Crystal	Space group	Case	Method	Result
La3AlO6	Cmc21	O-site P (site 3 of 4), site fraction 1/24	evGW@r2SCAN	computed largest energy gap near the Fermi level 3.195 eV; computed occupied-unoccupied gap 2.870 eV
W2RuCuAl4	Pmm2	-	TM	density of electronic states g(E) within roughly 0.4 eV on either side of the Fermi level 0.523 states/eV per atom
Y2Al	Pnma	(010) slab, 7.6 Å thin film	r2SCAN	electron work function 3.58 eV
LaCuAuGe2	I-4m2	neutral Au-on-La antisite, 25 atoms per supercell	r2SCAN-L	density of electronic states g(E) within roughly 0.4 eV on either side of the Fermi level 0.329 states/eV per atom